Simulation summary

diamond cubic Si [Fd-3m], interstitial Ta, charge +1, spin 1, about C3v symmetry, nucleus: Si with 4 Si at 2.34 to 2.35 Å, 4.54 Å from the atom with the most spin, mean of 6 alike by r²SCAN on HSE06 geometries (remark: the ground state is unsure; sensitive to the k-mesh) → net unpaired spin inside the atomic Voronoi polyhedron 0.005 electrons
beta-silicon nitride [P6₃/m], Taᵢ center, charge -2, spin 1/2, about C1 symmetry, nucleus: Ta with 5 N at 2.39 to 2.69 Å and 3 Si at 2.46 to 2.70 Å, part of the defect and with the most spin by DD-PBE0 on HSE06 geometries (remark: a lower, rearranged state exists) → net unpaired spin inside the atomic Voronoi polyhedron 0.782 electrons
alpha-quartz SiO2 [P3221], P on Si's site next to interstitial H, charge +1, spin 1/2, about C1 symmetry, nucleus: Si with 4 O at 1.59 to 1.68 Å, 2.83 Å from the atom with the most spin by HSE06 hybrid DFT (remark: this charge is never the stable one) → net unpaired spin inside the atomic Voronoi polyhedron 0.001 electrons, atomic d spin population ρ_d (PAW sphere) 0.001 electrons
HZO (HfZrO₄) [Pc], Al_Hf center, polar orthorhombic phase, Hf and Zr in alternate (001) planes, charge 0, spin 1/2, about C1 symmetry, nucleus: Hf with 7 O at 2.01 to 2.44 Å, 2.44 Å from the atom with the most spin by r²SCAN on HSE06 geometries (remark: a lower, rearranged state exists) → net unpaired spin inside the atomic Voronoi polyhedron -0.008 electrons